BEEF-vdW predicts that monoclinic SrIrZnO₅ (C2/c, monoclinic) has a D(E) averaged from about 0.4 eV below to about 0.4 eV above EF of 0.469 states/eV per atom, a spin polarization ratio near the Fermi energy of -1.72 % and a max. atomic spin moment ms of 1.123 μB. PET-OMat-S (machine-learned potential) gives a neutral vacant sulfur site (next to 2 Cd, 1 Mg and 1 Zn) in monoclinic MgCdZnS₃ (Cm, monoclinic) (36-atom supercell, elemental reference states) an E_form of 2.8 eV. MEAM (force field) gives orthorhombic MnNi₅(0 1 0) (Cmmm, orthorhombic) (5.2 Å thick) a γ_surf of 1.9 J m-2. PBEsol predicts that tetragonal AgCu₂Al (P4mm, tetragonal) has a D(E) averaged from about 0.4 eV below to about 0.4 eV above EF of 0.270 states/eV per atom. PBEsol predicts that LaInSe2 (Pmc21) has an atomic volume of 26 Å^3/atom. HSE06 predicts that orthorhombic CsRbPdS₂(0 1 0) (Imm2, orthorhombic) (11.0 Å thick) has a ⟨dNN⟩ of 2.749 Å, a film thickness (nucleus to nucleus) of 10.19 Å and a smallest interatomic separation of 2.387 Å. HISS gives trigonal CsRbCd₂P₂(112̄0) (P3̄m1, trigonal) (4.4 Å thick) an ionisation energy of 2.6 eV. HSE06+D3(BJ) gives an atomically thin sheet of triclinic CuAsO₂ (P1̄, triclinic) (2-layer-thick film) an E_vac − E_CBM of 2.5 eV. LDA gives rhombohedral ordered InP₀.₆As₀.₄(112̄0) (R3̄m, rhombohedral) (3.9 Å thick) (remark: doubtful: it includes the strain energy of another functional's geometry) a γ_surf of 0.6 J m-2. r2SCAN predicts that rhombohedral HfNiSi (R3̄m, rhombohedral) has a formation energy of -0.6 eV/atom. HSE06 gives rhombohedral KAcSeTe (R3m, rhombohedral) a calculated minimum direct band gap of 3.177 eV. SOGGA predicts that cubic tungsten trisulfide (Pm3̄m, cubic) has an atomic volume of 25 Å^3/atom.